Simulation summary

SnLa2Sb in Cmcm was studied in DFT-r2SCAN, where its elastic shear modulus equals 29 GPa and its Young's modulus (Y) equals 73 GPa.